DFT results

crystal & symmetry & case & theory & remark & result \\
\hline
c-Si & - & Al-Au pair (Al(Si)–Au(Si)), charge -1, spin 1/2, about Cs symmetry, nucleus: Si with 4 Si at 2.36 Å, 3.82 Å from the atom with the most spin, mean of 2 alike & r2SCAN on HSE06 geometries & - & ∫(ρ↑ − ρ↓) dV over the atom's Voronoi cell 0.032 electrons \\
4H-SiC & P6₃mc, hexagonal & F substituting for C, 4H polytype, charge +2, spin 1/2, on the quasi-cubic site of C, about Cs symmetry, nucleus: Si with 3 C at 1.82 to 1.85 Å and 1 F at 1.87 Å, 3.52 Å from the atom with the most spin & HSE & this charge is never the stable one & ∫(ρ↑ − ρ↓) dV over the atom's Voronoi cell 0.036 electrons; PAW-sphere s spin population of the atom 0.002 electrons; p-orbital spin population in the atom's PAW sphere 0.017 electrons \\